Zn on Si's site next to interstitial F in diamond cubic Si [Fd-3m] (charge +1, spin 1, about Cs symmetry, nucleus: Si with 4 Si at 2.34 to 2.36 Å, 3.68 Å from the atom with the most spin) was studied in hybrid DFT (HSE06) (remark: the ground state is unsure; not fully relaxed; sensitive to the k-mesh), where its N↑ − N↓ in the atom's Voronoi cell equals 0.042 electrons, its l = 0 projected spin population in the atom's PAW sphere equals 0.002 electrons, its l = 1 component of the spin population in the atom's PAW sphere equals 0.018 electrons and its N$_d$↑ − N$_d$↓ in the atom's PAW sphere equals 0.001 electrons.